bare monoclinic ZrO2(001), surface Zr atom (bonded to 5 O, and to S of the adsorbate; 0.8 Å below the adsorbate-free surface's top heavy atom) beside reacted EtSH (split into C2H5S (on Zr) and H (on O)), coverage 0.93 per nm² by PBEsol ΔSCF on r2SCAN+rVV10 geometries (remark: its lab check passed, but had no case like this; the surface is metastable, as it has a lower form; its calibration, in a metal, may not carry over; other products may be lower; less sure for a transition metal in a compound) -> EB(Zr 3d5/2) (adsorbate-free surface E_vac = 0, calibrated to one experimental line) 186.70 eV